rev-vdW-DF2 run on elementary step *CH3CHCH2N(CH3)CH3 → *CH3CHCHN(CH3)CH3 + *H on the Ni/Si-terminated (010) facet of NiSi in the cell setting with b < a < c (remark: not checked against measurements) finished: ΔrE for separately adsorbed species = 0.21 eV
r²SCAN+rVV10//rev-vdW-DF2 run on reaction Al(N(CH3)2)(dmap)* → Al(N(CH3)2)* + dmap* on Al-terminated NiAl(100), dmap: 1-dimethylamino-2-propoxide (remark: this method puts whole depositions too far uphill) finished: ΔrE for separately adsorbed species = 0.03 eV
optB88-vdW//rev-vdW-DF2 run on BH2OC(CH3)(CHC(CH3)(O))* → BHOC(CH3)(CHC(CH3)(O))* + H* on Ir(211) (remark: not checked against measurements; a bond is so stretched that an adsorbate may be little more than its pieces; a lower, chelated state may have been missed) finished: ΔrE for separately adsorbed species = -0.58 eV
optB88-vdW//rev-vdW-DF2 run on reaction Zr(CH3)2Cp2* → Zr(cyclo[CCHCHCHCH])(CH3)2(Cp)* + H* on Al-terminated D023-ZrAl3(110) (remark: this method puts whole depositions too far uphill) finished: ΔrE for separately adsorbed species = -0.39 eV
optB88-vdW//rev-vdW-DF2 run on surface reaction Al(iPr-amd)(CH3)2(a) → Al(CH3)2(a) + iPr-amd(a) on a slab of Al-terminated Ni2Al3(10-11), iPr-amd: N,N'-diisopropylacetamidinate (remark: this method puts whole depositions too far uphill) finished: ΔrE for separately adsorbed species = -0.17 eV
r²SCAN+rVV10 run on H-covered Ge(001)-2×1, reaction SiH3(g) + H* → SiH4(g) (abstraction by a radical) at a surface Sn atom next to Ge, 2.56 nm² cell (remark: not checked against measurements) finished: reaction energy after desorption of the gaseous product, relative to the separated reactants = -1.16 eV, reaction energy ΔE, separated reactants → adsorbed products (before desorption) = -1.37 eV, desorption energy of the gaseous product = 0.22 eV
rev-vdW-DF2//r²SCAN+rVV10 run on clean bixbyite Y2O3(111) surface, etch step PF3(g) → F (on 3 Y) + PF2 (on 1 O and 1 Y) (PF3 breaking its P-F bond), 1.94 nm² cell (remark: not checked against measurements) finished: reaction energy from separated reactants to product = -2.79 eV
r²SCAN+rVV10//rev-vdW-DF2 run on the reaction CO* → C* + O* on Al-terminated RuAl(100) precovered with 11.2 CO per nm², 1.07 nm² cell (remark: not checked against measurements; an adsorbed state may be short-lived; the layer rearranges into a higher form than its reference, and a lower one may exist) finished: ΔrE for separately adsorbed species = 0.29 eV
RPBE//rev-vdW-DF2 run on isomerization of the cyclic adsorbate cyclo[C(CH3)(NCH3)N(CH3)SiH]* to ring-opened SiHC(CH3)(NCH3)2* on Ni(111) (remark: not checked against measurements) finished: ΔrE for separately adsorbed species = 0.84 eV
rev-vdW-DF2 run on elementary step CH2OH* → HCHO* + H* at the Si/Ti-terminated (0001) surface of Ti5Si3 (remark: not checked against measurements; the program warned about an electronic state) finished: ΔrE for separately adsorbed species = -1.85 eV
optB88-vdW//rev-vdW-DF2 run on the reaction CHCHCHC* → CCHCHC* + H* on Pt(111) (remark: not checked against measurements) finished: ΔrE for separately adsorbed species = 0.06 eV
RPBE//rev-vdW-DF2 run on CHCCHCHO(a) → CHCCHCO(a) + H(a) on the Rh(100) facet (remark: not checked against measurements) finished: ΔrE for separately adsorbed species = -0.10 eV